{"compound": "cubic gallium monoarsenide", "space_group": "F-43m, No. 216", "system": "(100) biaxial tension, equal in-plane strains, zero out-of-plane normal stress", "method": "DFT-r2SCAN", "interatomic distance of the most elongated Ga-As neighbor pair at 0% applied biaxial strain [Å]": 2.455, "interatomic distance of the most elongated Ga-As neighbor pair at 0.8% applied biaxial strain [Å]": 2.463, "interatomic distance of the most elongated Ga-As neighbor pair at 2% applied biaxial strain [Å]": 2.474, "interatomic distance of the most elongated Ga-As neighbor pair at 4% applied biaxial strain [Å]": 2.494, "interatomic distance of the most elongated Ga-As neighbor pair at 6% applied biaxial strain [Å]": 2.513, "interatomic distance of the most elongated Ga-As neighbor pair at 8% applied biaxial strain [Å]": 2.533}